Compound & Space group & Case & Theory & Remark & Result \\
\hline
iridium & Fm-3m & vanadium replacing iridium at the 60-degree (1/2)⟨110⟩ dislocation, Burgers vector 1/2⟨110⟩, line along ⟨110⟩, glide plane (111), one defect per 8.1 Å of line & r2SCAN on PBEsol geometries & this method missed its lab check in other metals & Eb to the dislocation, positive if attractive 0.25 eV \\
ZnS & F-43m & Cl on S's site at the S core of the 30° Shockley partial, Burgers vector 1/6⟨112⟩, line along ⟨110⟩, glide plane (111), core structure: glide set, unreconstructed, one defect per 15.2 Å of line & HSE06 on r2SCAN geometries & the same calculation in r2SCAN missed its lab check in Si; includes the potential of a charged line, which depends on the cell & Eb to the dislocation (Eb > 0 attractive), EF − E_VBM = 1.42 eV 1.44 eV; Eb to the dislocation (Eb > 0 attractive), EF − E_VBM = 3.14 eV 1.44 eV \\
gallium nitride & P6_3mc & Li interstitial at an a-type TED, Burgers vector 1/3⟨11-20⟩, line along [0001], glide plane (1-100), core structure: 8 ring, one defect per 10.4 Å of line & HSE06 on r2SCAN geometries & the same calculation in r2SCAN missed its lab check in Si; the clean core has a lower form, which was corrected for; the core shifts or is rebuilt, so it depends on the defects' spacing & Eb to the dislocation (Eb > 0 attractive), EF − E_VBM = 0.65 eV 2.18 eV; Eb to the dislocation (Eb > 0 attractive), EF − E_VBM = 2.84 eV 3.47 eV \\
tantalum & Im-3m & Ta-site Re impurity at the mixed dislocation (b = 1/2⟨111⟩, character angle 71°), Burgers vector 1/2⟨111⟩, line along ⟨111⟩, glide plane (110), one defect per 8.5 Å of line & RPBE on PBEsol geometries & the same calculation in r2SCAN missed its lab check & Eb to the dislocation, positive if attractive 0.10 eV \\
silicon & Fd-3m & Si-site Al impurity at the 90-degree Shockley partial dislocation, Burgers vector 1/6⟨112⟩, line along ⟨110⟩, glide plane (111), core structure: glide set, with the single-period reconstruction, one defect per 15.4 Å of line & HSE06 on r2SCAN geometries & the same calculation in r2SCAN missed its lab check & defect–dislocation binding energy for q = -1, positive for attraction 0.48 eV \\
AlN & P63mc & Cd on Al's site at the threading mixed (a+c) dislocation, Burgers vector 1/3⟨11-23⟩, line along [0001], glide plane (1-100), lowest core structure found, one defect per 10.0 Å of line & r2SCAN meta-GGA & this method missed its lab check in Si; may not be converged with the cell's size & Eb to the dislocation (Eb > 0 attractive), EF − E_VBM = 0.9 eV 2.79 eV; Eb to the dislocation (Eb > 0 attractive), EF − E_VBM = 3.58 eV 2.27 eV \\
InP & F-43m & Ge on P's site at the In core of the 90° Shockley partial, Burgers vector 1/6⟨112⟩, line along ⟨110⟩, glide plane (111), core structure: glide set, with the double-period reconstruction, one defect per 16.7 Å of line & r2SCAN meta-GGA & this method missed its lab check in Si & defect–dislocation binding energy for q = 0, positive for attraction 0.88 eV \\
GaAs & F-43m & interstitial H at the Ga core of the Lomer edge dislocation, Burgers vector 1/2⟨110⟩, line along ⟨110⟩, glide plane (001), core structure: 5/7 ring, one defect per 16.0 Å of line & dielectric-dependent r2SCAN hybrid on r2SCAN geometries & the same calculation in r2SCAN missed its lab check in Si; includes the potential of a charged line, which depends on the cell; the crystal between the cell's cores is strongly sheared & defect–dislocation binding energy for q = +1, positive for attraction 1.64 eV \\
silicon carbide & P6_3mc & oxygen interstitial at the 30-degree Si-core basal-plane Shockley partial, 4H polytype, Burgers vector 1/3⟨1-100⟩, line along ⟨11-20⟩, glide plane (0001), core structure: glide set, with its core atoms paired along the line, one defect per 12.3 Å of line & r2SCAN meta-GGA & this method missed its lab check in Si & Eb to the dislocation (Eb > 0 attractive), EF − E_VBM = 0.44 eV 2.71 eV; Eb to the dislocation (Eb > 0 attractive), EF − E_VBM = 2.44 eV 1.88 eV \\
aluminum antimonide & F-43m & substitutional C on the Sb site at the Sb-core 30° Shockley partial, Burgers vector 1/6⟨112⟩, line along ⟨110⟩, glide plane (111), core structure: glide set, with its core atoms paired along the line, one defect per 17.5 Å of line & HSE06 on r2SCAN geometries & the same calculation in r2SCAN missed its lab check in Si; includes the potential of a charged line, which depends on the cell & defect–dislocation binding energy for q = -1, positive for attraction 0.75 eV \\
zinc selenide & F-43m & Zn-site Fe at the 30° Se-core Shockley partial, Burgers vector 1/6⟨112⟩, line along ⟨110⟩, glide plane (111), lowest core structure found, one defect per 16.0 Å of line & r2SCAN meta-GGA & this method missed its lab check in Si & defect–dislocation binding energy for q = 0, positive for attraction 0.15 eV; defect–dislocation binding energy for q = +1, positive for attraction 0.81 eV \\
boron arsenide & F-43m & substitutional C on the As site at the As-core 90° Shockley partial, Burgers vector 1/6⟨112⟩, line along ⟨110⟩, glide plane (111), core structure: glide set, with the double-period reconstruction, one defect per 13.5 Å of line & r2SCAN meta-GGA & this method missed its lab check in Si; the clean dislocation would itself be charged; includes the potential of a charged line, which depends on the cell & defect–dislocation binding energy for q = -1, positive for attraction 1.25 eV \\
gallium phosphide & F-43m & Ga-site As at the 90° P-core Shockley partial, Burgers vector 1/6⟨112⟩, line along ⟨110⟩, glide plane (111), core structure: glide set, with the double-period reconstruction, one defect per 15.4 Å of line & r2SCAN meta-GGA & this method missed its lab check in Si; includes the potential of a charged line, which depends on the cell & binding energy to the dislocation (positive = attractive) for a mid-gap Fermi level, charge state -2 at the core and +1 in the bulk 1.81 eV; defect–dislocation binding energy for q = -1, positive for attraction 2.47 eV \\
W & Im-3m & Zr on W's site at the 1/2⟨111⟩ 71° mixed dislocation, Burgers vector 1/2⟨111⟩, line along ⟨111⟩, glide plane (110), one defect per 8.2 Å of line & RPBE on PBEsol geometries & the same calculation in r2SCAN missed its lab check & Eb to the dislocation, positive if attractive 0.86 eV \\
C & Fd-3m & C vacancy at the Frank partial of interstitial type, Burgers vector 1/3⟨111⟩, line along ⟨110⟩, fault plane (111), core structure: 5/7 ring, with every atom fourfold, one defect per 10.1 Å of line & r2SCAN meta-GGA & this method missed its lab check in Si & binding energy to the dislocation (positive = attractive) for a mid-gap Fermi level, charge state 0 at the core and -1 in the bulk 6.22 eV; defect–dislocation binding energy for q = 0, positive for attraction 6.60 eV; defect–dislocation binding energy for q = -1, positive for attraction 5.43 eV \\
gallium antimonide & F-43m & Sb-site C at the 90° Ga-core Shockley partial, Burgers vector 1/6⟨112⟩, line along ⟨110⟩, glide plane (111), core structure: glide set, with the double-period reconstruction, one defect per 17.3 Å of line & dielectric-dependent r2SCAN hybrid on r2SCAN geometries & the same calculation in r2SCAN missed its lab check in Si; includes the potential of a charged line, which depends on the cell; an electronic state is unsure & defect–dislocation binding energy for q = -1, positive for attraction 0.21 eV \\
molybdenum & Im-3m & Bi_Mo at a ⟨100⟩-type edge dislocation, Burgers vector ⟨100⟩, line along ⟨011⟩, glide plane (011), one defect per 8.9 Å of line & DFT (PBEsol) & the same calculation in r2SCAN missed its lab check in other metals & Eb to the dislocation, positive if attractive 2.39 eV \\
Nb & Im-3m & W on Nb's site at the 1/2⟨111⟩ screw dislocation, Burgers vector 1/2⟨111⟩, line along ⟨111⟩, one defect per 8.5 Å of line & RPBE on PBEsol geometries & the same calculation in r2SCAN missed its lab check in other metals; only the best place tried, as it's hardly bound or is repelled & Eb to the dislocation, positive if attractive -0.01 eV \\
cobalt & P6_3/mmc & interstitial carbon at the prism-plane ⟨a⟩-type edge dislocation, Burgers vector 1/3⟨11-20⟩, line along [0001], glide plane (1-100), one defect per 8.2 Å of line & r2SCAN on RPBE geometries & this method missed its lab check in other metals; this method wrongly puts fcc cobalt below hcp & Eb to the dislocation, positive if attractive 0.65 eV \\
germanium & Fd-3m & Ge-site Pb impurity at the 30-degree Shockley partial dislocation, Burgers vector 1/6⟨112⟩, line along ⟨110⟩, glide plane (111), core structure: glide set, with its core atoms paired along the line, one defect per 16.1 Å of line & HSE06 on r2SCAN geometries & the same calculation in r2SCAN missed its lab check in Si; an electronic state is unsure & Eb to the dislocation (Eb > 0 attractive), EF − E_VBM = 0.11 eV 0.33 eV; Eb to the dislocation (Eb > 0 attractive), EF − E_VBM = 0.61 eV 0.33 eV \\